Calculated properties

model SiOCH: methylated a-SiO2, 2.8 Si-CH3 nm⁻², 1.4 OH nm⁻², RuO4 adsorbed on a full inhibitor layer of bis(dimethylamino)dimethylsilane (bound by SiMe2(NMe2)2 + H* → SiC4H12N* + C2H7N; 0.7 per nm²), 1.45 nm² of surface per supercell by r2SCAN+rVV10 (remark: not checked against measurements; one patch of a glass that a learned potential made; the slab may have a lower form) => molecular ΔE_ads (negative for binding) -0.56 eV